Simulation summary

| crystal | symmetry | system | theory | remark | defect formation energy E_form of a closely spaced antisite pair [eV] |
|---|---|---|---|---|---|
| rhombohedral Zr3O | R32 | one oxygen and one zirconium atom with their lattice sites swapped, charge: 0 | r2SCAN | ends as another defect, in which an exchanged atom lies far from the site that it was given | 7.01 |
| μ-Nb6Co7 | R-3m | Co and Nb on each other's sites, charge: 0 | r2SCAN | - | 0.58 |
| hexagonal Ir3Sr5O12 | P-62m | one iridium and one strontium atom with their lattice sites swapped, charge: 0 | r2SCAN | - | 3.48 |
| orthorhombic copper germanium sulfide | Imm2 | one copper and one germanium atom with their lattice sites swapped, charge: 0 | r2SCAN | - | 1.58 |
| Cu2InBS4 | I-4 | B and In on each other's sites, charge: 0 | r2SCAN | - | 0.93 |
| In4AsP3 | Amm2 | As and In on each other's sites, charge: 0 | r2SCAN+rVV10 | - | 3.24 |
| La2NiTiO6 | P21/c | Ni and Ti on each other's sites, charge: 0 | r2SCAN+U | - | 0.65 |
| yavapaiite-type BaGeP2O8 | C2/m | one barium and one germanium atom with their lattice sites swapped, charge: 0 | r2SCAN | ends as another defect, in which an exchanged atom lies far from the site that it was given | 7.02 |
| Ba2IrO4 | I4/mmm | Ba and Ir on each other's sites, charge: 0 | r2SCAN | ends as another defect, in which an exchanged atom lies far from the site that it was given | 5.79 |
| perovskite OsNaO3 | - | one sodium and one osmium atom with their lattice sites swapped, charge: 0 | r2SCAN | - | 3.52 |
| orthorhombic Ga5P3Te3 | Pmm2 | one gallium and one tellurium atom with their lattice sites swapped, charge: 0 | r2SCAN+rVV10 | ends as another defect, in which an exchanged atom lies far from the site that it was given | 2.04 |
| LaTa3O9 | Pnma | La and Ta on each other's sites, charge: 0 | r2SCAN | - | 4.84 |